{"compound": "GaOF", "space_group": "Pnma", "method": "r2SCAN", "compression modulus [GPa]": 130}
{"compound": "Sr2GeN2", "space_group": "Cmce", "method": "r2SCAN+rVV10", "calculated Eg [eV]": 0.00}
{"compound": "Li2CaI4", "space_group": "C2/m", "system": "(201) surface", "method": "r2SCAN+rVV10", "γ_surf [J/m²]": 0.23}
{"compound": "BaCd2(PO4)2", "space_group": "R-3", "method": "r2SCAN", "density [g/cm³]": 5.36, "formation energy with respect to competing phases [meV atom⁻¹]": 17, "cohesive energy per atom [eV/atom]": 4.99}
{"compound": "RaSn intermetallic", "space_group": "Cmcm", "method": "r2SCAN", "calculated Eg [eV]": 0.00}
{"compound": "(NH4)2Cu(C2O4)2", "space_group": "P21/c", "method": "a test of r2SCAN+rVV10's magnetic order (no splitting calculated)", "remark": "not an altermagnet", "mean altermagnetic spin-splitting energy calculated with the HSE06 hybrid functional [eV]": 0.000}
{"compound": "Nb5S8", "space_group": "P312", "system": "(0001) surface", "method": "r2SCAN+rVV10", "γ_surf [J/m²]": 0.23}
{"compound": "niobium vanadium phosphide NbV2P", "space_group": "P4_2/n", "system": "nonmagnetic calculation", "method": "r2SCAN", "atomic volume [Å3/atom]": 14.0}
{"compound": "Ru2MnAl intermetallic", "space_group": "Fm-3m", "method": "r2SCAN", "magnetization M [Bohr magnetons per atom]": 0.00}
{"compound": "n = 2 Ruddlesden–Popper Sr3Ti2O7", "method": "r2SCAN+rVV10", "magnetization M [Bohr magnetons per atom]": 0.00}
{"compound": "Sr3SnS4", "space_group": "Pmmm", "system": "(102) surface", "method": "r2SCAN", "ionization potential [eV]": 3.71}
{"compound": "indium niobium sulfide In2Nb3S6", "space_group": "R32", "method": "PBEsol+DMFT at 600 K with a fixed double counting, paramagnetic", "DMFT-calculated electronic gap of the paramagnet [eV]": 0.0, "m*/m_DFT from DMFT": 1.11, "γ per formula unit (DMFT) [mJ/(mol K²)]": 8.0, "DMFT instantaneous local magnetic moment [Bohr magnetons]": 1.693, "DMFT persistent local moment [Bohr magnetons]": 0.13}